Simulation summary

formula & symmetry & system & theory & remark & result \\
\hline
hydroxylated (101) surface of α-cristobalite SiO$_2$, 4.9 OH nm⁻², all single silanols & - & reaction O-VOCl2* + H2O → O-VOCl(OH)* + HCl (co-reactant's ligand exchange; following O-H* + VOCl3 → O-VOCl2* + HCl; the grafted V is bonded to one O of the surface), periodic surface cell, 1.63 nm² & ωB97M-V//r2SCAN+rVV10 & r2SCAN+rVV10 missed its lab check on barriers & activation energy from the adsorbed state 0.81 eV; apparent activation energy (TS relative to the separated reactants) 0.19 eV; ΔE‡_rev (adsorbed products) 0.46 eV; overall energy barrier including desorption (largest rise from any state to a later one) 0.81 eV \\
the reaction CH3N* → CH3* + N* on Cu(111) & - & - & rev-vdW-DF2 & not checked against measurements & energy of reaction with all species adsorbed separately 1.42 eV \\
[Cu(C$_3$H$_3$O$_4$)(H$_2$O)$_4$]⁺ = [Cu(C$_3$H$_2$O$_4$)(H$_2$O)$_3$] + H$_2$O + H⁺ (aqueous) & - & ligand, in any protonation state: malonate & LC-ωPBE-D3(BJ)/SMD//B3LYP-D4 with no outer waters and a literature proton hydration energy & the same calculation in ωB97M-V/SMD missed its lab check; the method's mean absolute error on like measurements is 4.1 log units & −log K$_a$ at 25 °C -2.1 \\
gaseous SiMe(OEt)2 & - & name: diethoxo(methyl)silicon & ωB97M-V//ωB97X-D3(BJ) & - & Si 3p weight in the hole orbital created by vertical ionization 42 %; Si 3s weight in the hole orbital created by vertical ionization 20 %; O 2p weight in the hole orbital created by vertical ionization 19 %; C 2p weight in the hole orbital created by vertical ionization 6 %; H 1s weight in the hole orbital created by vertical ionization 5 %; proportion of the orbital vacated on vertical ionisation lying outside the occupied shells of the free atoms 6 % \\
polar o-phase (Pca21) ZrO$_2$ (011) film with 8 layers of metal ions and vacuum on both sides & - & ε$_{biaxial}$ = +3%, 1 OH⁻(ads) on P+ and 1 H⁺(ads) on P− per cell of area 40 Å², polar axis ∥ [001] & r2SCAN+rVV10 & not checked against measurements; includes the effect of the field from its faces' net charge; rough, as the bare film leaves this phase & reaction energy relative to the bare film per pair of charges added to the surfaces, with uptake of H$_2$O (negative if favorable) -1.067 eV \\
perovskite-phase SrTiO$_3$ with Ba occupying 3 of the Sr sites in 4 formula units & - & lowest arrangement found, (001) film clamped to the lattice of SrMoO3, space group Pm, pseudocubic axes a ≤ b & PBEsol & not checked against measurements; for one orientation of the dopants; omits the quantum motion that keeps real SrTiO3 non-polar; includes local shifts around the defects & mean Ti polar displacement along the a axis 0.073 angstrom; average Ti polar off-centering along b 0.073 angstrom; mean Ti polar displacement along the c axis 0.111 angstrom \\
beta-trisilicon tetranitride & P6$_3$/m & C–H defect pair (C$_{\mathrm{Si}}$–H$_{\mathrm{i}}$), charge 0, spin 1/2, about Cs symmetry, nucleus: Si with 4 N at 1.73 Å, 4.87 Å from the atom with the most spin, mean of 2 alike & DD-PBE0 on HSE06 geometries & this charge is never the stable one; the isotropic part lacks core polarization & ²⁹Si isotropic hf coupling (A$_{xx}$ + A$_{yy}$ + A$_{zz}$)/3 -3.10 MHz; ²⁹Si anisotropic hyperfine parameter b (with A∥ = a + 2b) -0.27 MHz \\
amorphous In2O3 & - & O atom (bonded to 3 In; 3.04 Å from the defect) at an O vacancy (charge +2; the missing O was bonded to 4 In; nearest metals In at 2.1 Å, In at 2.2 Å, In at 2.9 Å, In at 3.0 Å and In at 3.9 Å) & r2SCAN & not checked against measurements; a learned potential made the glass; without the cell's charged background, about 0.2 eV higher per unit of positive charge; with the core hole its sign may differ & O 1s XPS binding energy shift (initial-state approximation) referenced to the mean of all O sites in the defect-free film 0.07 eV; ΔE$_B$(O 1s, initial state) with respect to the same site in the defect-free cell 0.13 eV \\
Mo(110), with half a layer of O in threefold hollows (2×1) & - & Mo atom (bonded to 5 Cl) of intact adsorbed MoCl5, coverage 0.89 per nm² & RPBE ΔSCF on r2SCAN+rVV10 geometries & not checked against measurements; partly dissociated, with a bond stretched by over 18%; at best metastable, as a reacted form is lower; about the mean of a spin-split line; less sure for a transition metal in a compound & vacuum-referenced Mo 3d5/2 binding-energy shift from Mo bonded to 6 C in gas-phase molybdenum hexacarbonyl (using the adsorbate-free surface's work function) -0.84 eV \\
amorphous In-Ga-Zn-O (In:Ga:Zn = 1:3:2) & - & Ga atom (neighbours O at 1.80, 1.81 and 1.81 Å; H at 1.72 Å; nearest metal Zn at 2.97 Å; 1.72 Å from the defect) at an O vacancy holding one H (charge -1; as H on metal; the missing O was bonded to 2 In, 1 Ga and 1 Zn; nearest metals Ga at 1.8 Å, In at 1.9 Å, Zn at 2.6 Å, In at 3.0 Å and Ga at 3.6 Å) & HSE06 on r2SCAN geometries & such values missed their lab check; a learned potential made the glass; it may ionize in a larger cell; metals trap two of the electrons, and in HSE06 such forms are almost never as stable as charge +1 & C_Q(⁷¹Ga) 27.6 MHz; asymmetry parameter η of the electric field gradient tensor 0.33 \\
benzene adsorbed on bare Ge(100), with buckled dimers (p(2×2)) & - & coverage 0.78 per nm², intact & r2SCAN+rVV10 & - & shortest C-Ge bond length between adsorbate and surface 2.06 angstrom; largest C-C bond length change, adsorbed minus free molecule 0.095 angstrom \\
surface-fluorinated wurtzite ZnO(10$\bar{1}$0), θ(F) = 11.9 nm⁻² & - & reaction Zn(OiPr)* + F* + iPrOH(g) → Zn(OiPr)2* + HF(g) at a top Zn atom (originally bonded to 4 F and 1 O), 1.34 nm^2 surface supercell & RPBE//r2SCAN+rVV10 & not checked against measurements; the surface is metastable, as it has a lower form & ligand-uptake reaction energy 0.65 eV \\
amorphous HfO$_2$ with 6.7 OH/nm² & - & reaction O-H* + MoO2Cl2 → O-MoO2Cl* + HCl at a full inhibitor layer of butanethiol (bound by BuSH + OH* → C4H9S* + H2O; 3.3 per nm²), simulation cell cross-section 1.19 nm² & optB88-vdW//r2SCAN+rVV10 & not checked against measurements; one patch of a glass that a learned potential made; the top may be a constrained point on the way into the layer & apparent barrier (transition state vs. separated reactants) -0.32 eV; E$_{TS}$(inhibited) − E$_{TS}$(uninhibited), each at its best site 0.64 eV \\
bare CoSi2(111), ending in a Si-Co-Si trilayer & - & surface Co atom (bonded to 7 Si, and to Si of the adsorbate; 0.4 Å below the adsorbate-free surface's top heavy atom) beside reacted SiMeCl3 (split into CH3Cl2Si (on Co and Si) and Cl (on Co and Si)), coverage 0.91 per nm² & r2SCAN+rVV10 & other products may be lower & shortest Co–Si bond length 2.24 angstrom; largest bonded Co–Si distance 2.51 angstrom; substrate–adsorbate bond distance d(Co–Si) 2.23 angstrom \\
amorphous Al2O3 with 7.2 OH per nm² & - & C atom (bonded to 3 H and Si; C-Si 1.88 Å) of intact adsorbed SiMe2(NMe2)2, coverage 0.90 per nm² & r2SCAN ΔSCF on r2SCAN+rVV10 geometries & not checked against measurements; one small patch, and a learned potential made the glass; the surface is metastable, as it has a lower form & C 1s core-level binding energy minus that of C bonded to 3 H and one Si in SiMe2(NMe2)2(g) 0.64 eV; C 1s core-level shift in the initial-state approximation, referenced to C bonded to 3 H and Si in gaseous Me2Si(NMe2)2 1.36 eV; final-state (FS) component of the C 1s core-electron binding energy shift from C coordinated by 3 H and one Si in gas-phase bis(dimethylamino)dimethylsilane (BDMADMS) -0.72 eV \\
zinc blende Al0.67Sc0.33N with Be on 18.8% of the cation sites and compensating vacancies on 6.25% of the N sites & - & stress-free, one quasi-random Al23Sc16Be9N45 cell & r2SCAN+rVV10 & - & mean q$_B$(Al) 2.48 e; mean q$_B$(Sc) 1.86 e; mean q$_B$(Be) 1.71 e; mean q$_B$(N) -2.27 e \\